A neutral Ta monovacancy (site 1 of 2) in Ta<sub>2</sub>Mo<sub>2</sub>AsP<sub>3</sub> [Cm] (24-atom cell, chemical potentials of the pure elements) was studied in PBEsol, where its energy of formation equals 2.7 eV.
Within optB88-vdW, Hf substituting for Ta in TaMo4 [I4/m] (1 in 5) is found to have a density of electronic states g(E) within roughly 0.4 eV on either side of the Fermi level of 0.530 states/eV per atom.
Within SevenNet-0 (machine-learned potential), Cd<sub>2</sub>AlGa<sub>3</sub>S<sub>8</sub> [C2] is found to have an arithmetic mean of the Voigt and Reuss shear moduli of 19.09 GPa, a polycrystalline Young's modulus (Hill) of 48.42 GPa, a largest normal-mode wavenumber at the simulation cell's Brillouin-zone center of 408.5 cm⁻¹, a formation energy referenced to the I-4 phases of CdGa<sub>2</sub>S<sub>4</sub> and CdAl<sub>2</sub>S<sub>4</sub> of 0.610 meV/atom, a Poisson's ratio from the Hill-averaged bulk and shear moduli of 0.268 and a polycrystalline longitudinal elastic wave velocity v<sub>l</sub> of 4.087 km/s.
Within LDA, a two-dimensional crystal of Ga4TeSeS2 [Cm] (1 layer) (remark: doubtful: it includes the strain energy of another functional's geometry) is found to have a heat of formation of -0.5 eV atom⁻¹.
Within PBE+D3(BJ), a neutral H interstitial in NiBrI [R3m] (24-atom cell) is found to have a greatest distance moved by any host atom of 0.439 angstrom.
Within r2SCAN, ThCoAu [P63/mmc] is found to have a mass per unit volume of 12.68 g/cm3, an average nearest-neighbor distance ⟨d<sub>NN</sub>⟩ of 2.751 angstrom, an a-axis length of 4.398 angstrom, a lattice parameter c of 7.630 angstrom, an average distance d<sub>avg</sub> from Au to the 3 nearest atoms of 2.539 angstrom and an average distance d<sub>avg</sub> from Co to the 3 nearest atoms of 2.539 angstrom.
Within PBE+D3(BJ), a free-standing 2D crystal of hafnium(IV) telluride [P-3m1] (number of layers: 5) is found to have a work function of 4.8 eV.
A (110) film of MgTiAgTl (about 10 Å thick, with Pb for the outermost Tl) was studied in r2SCAN, where its electron spin polarization in an energy window around E<sub>F</sub> equals 25.86 % and its largest local spin magnetic moment μ<sub>spin</sub> equals 1.228 μB.
The (11-20) surface plane of ordered Ga<sub>0.5</sub>In<sub>0.5</sub>Sb [P3m1] (t<sub>film</sub> = 4.5 Å) was studied in LAK, where its electron affinity (EA) equals 3.7 eV.
Within PBEsol, a free-standing 2D crystal of ordered Mo<sub>0.75</sub>W<sub>0.25</sub>Se<sub>2</sub> (remark: doubtful: the cell and its end members may not have kept one structure) is found to have a mixing energy relative to isostructural MoSe<sub>2</sub> and WSe<sub>2</sub> sheets of -1.253 meV/atom.
Within PBE+D3(BJ), a S-for-Se substitution in Ta<sub>2</sub>Se [P4/nmm] (1 in every 8 substituted) is found to have a density of electronic states g(E) within roughly 0.4 eV on either side of the Fermi level of 0.528 states/eV per atom.
The (110) surface plane of HfTaSi [Fmmm] (t<sub>film</sub> = 8.9 Å) was studied in MACE-MPA-0 (machine-learned potential), where its surface energy equals 2.0 J m⁻².
Within MACE-MPA-0 (machine-learned potential), GeSn<sub>2</sub>SiO<sub>8</sub> [Imm2] is found to have an elastic-constant Debye temperature T<sub>D</sub> of 595.4 K.
Within PBE, a neutral missing nitrogen atom (site 2 of 6) in Al4GaInN6 [P3m1] (36-atom cell) is found to have a mean radial displacement of the defect's first coordination shell (positive outward) of 0.058 angstrom and a greatest distance moved by any host atom of 0.088 angstrom.
Within LDA, a sheet of orthorhombic SiP2 [Pbam] (1 layer) is found to have an electron affinity (EA) of 4.5 eV.
Within PET-OMat-S (machine-learned potential), the (010) surface plane of In<sub>2</sub>Ga<sub>2</sub>AlAs<sub>5</sub> [Cm] (t<sub>film</sub> = 4.1 Å) is found to have a surface energy of 0.4 J m⁻².